DFT (PBEsol) predicts that Pb3SnSe4 (R-3m) (-1% biaxial strain in the (0001) plane) has a lowest optical phonon at the zone centre (negative if imaginary) of 40.59 cm⁻¹.
DFT (LDA) predicts that CaPbTi2O6 (Pmm2) (remark: doubtful) has an electron effective mass of 0.88 m_e.
DFT (r2SCAN) predicts that ScMnAsO (P4/nmm) (+1% (001) biaxial strain) has a density of states within about 0.2 eV of the Fermi level of 0.434 states/eV per atom, a spin polarisation near the Fermi level of 10.79 %, a largest spin moment on one atom of 3.701 μB, an energy relative to the unstrained cell of 1.571 meV/atom and a mean in-plane stress, positive in tension of 1.569 GPa.
DD-r²SCANH+SOC gives Li2ZnBrCl3 (Cm) a theoretical band gap of 7.5 eV.
r²SCAN+rVV10 gives VMo2CrO6 (R3) (P = 4 GPa) a volume of 10 Å³/atom.
hybrid DFT (HSE06) gives IrRu2 (I4/mmm) (in the unit cell of IrPt2) a theoretical band gap of 0.0 eV.
hybrid DFT (HSE06) gives FrScTe2 (P63/mmc) a lowest optical phonon at the zone centre (negative if imaginary) of 29.67 cm⁻¹.
DFT (PBEsol) predicts that KLaZr2O6 (P4/mmm) has an electron effective mass of 0.56 m_e.
r²SCAN+SOC gives Zr2Zn2AlIn3 (Fmmm) (remark: doubtful: it includes the strain energy of another functional's geometry) an energy of mixing from ZrZnAl2 and ZrZnIn2 in the P4/mmm structure of 23.27 meV/atom.
DFT (LDA) gives Ge7Si (Cm) a volume of 22 Å³/atom.
hybrid DFT (HSE06) predicts that Sr3Se2Te (P-3m1) has a theoretical smallest direct gap of 3.130 eV.
DFT (PBEsol) predicts that Sn2S2SeTe (P3m1) (remark: doubtful: it includes the strain energy of another functional's geometry) has a formation energy of -0.3 eV/atom.
PET-OMat-S (machine-learned potential) gives Mg2HgZnSe4 (Pmm2) a volume of 27 Å³/atom.
DFT (LDA) gives beta-SrCN2 (R-3m) (at 2 GPa) a theoretical smallest direct gap of 4.044 eV.
DFT (r2SCAN) predicts that ZrNbMoIr (F-43m) has a resistivity at 300 K of 14 μΩ cm.
DFT (LDA) predicts that La2YO3 (P-3m1) (+2.4% biaxial strain in the (0001) plane, other dimensions held) has a density of states within about 0.2 eV of the Fermi level of 0.446 states/eV per atom, an energy relative to the unstrained cell of 16.62 meV/atom and a mean in-plane stress, positive in tension of 7.349 GPa.